Computed values

1. K2NaLaF6 [P4/mbm, tetragonal]: PET-MAD-S 1.6 (machine-learned potential) highest zone-centre vibration of the computed cell 503.8 cm⁻¹, energy relative to the I4/m order 36.65 meV/atom
2. Y2NiO4 [I4/mmm, tetragonal]: HISS highest zone-centre vibration of the computed cell 875.4 cm⁻¹, largest spin moment on one atom 1.661 μB
3. Sc2Ti2BiSb [Cmmm, orthorhombic]: MACE-MPA-0 (machine-learned potential) highest zone-centre vibration of the computed cell 203.1 cm⁻¹, energy relative to the I4mm order 2.167 meV/atom
4. BaSrZr2O6 [Pmma], Pmma order with 67% unlike pairs: GGA-PBEsol highest zone-centre vibration of the computed cell 788.2 cm⁻¹, energy relative to the Imm2 order 2.420 meV/atom
5. ZnCrO2 [Cmmm, orthorhombic]: GGA-PBEsol highest zone-centre vibration of the computed cell 545.9 cm⁻¹
6. NiAgSn6 [P-3]: PET-OMat-S (machine-learned potential) highest zone-centre vibration of the computed cell 204.7 cm⁻¹, energy relative to the R-3 order 24.78 meV/atom
7. La2AsN [Imma, orthorhombic]: MACE-MPA-0+D3(BJ) (machine-learned potential) highest zone-centre vibration of the computed cell 274.6 cm⁻¹, energy relative to the P4/mmm order -123.5 meV/atom
8. Cd2Al [Immm, orthorhombic]: SevenNet-l3i5 (machine-learned potential) (remark: doubtful: it relaxed to a cell whose proportions differ from the given one's by over 8%) highest zone-centre vibration of the computed cell 166.2 cm⁻¹